DFT results

r²SCAN with HSE06 band edges gives the fluorine vacancy (V<sub>F</sub>) in strontium pentafluoroaluminate in P2<sub>1</sub>/c, No. 14 (site 4e at 0.22 0.61 0.85) an emission width at 300 K (hole capture at charge 0) of 0.96 eV.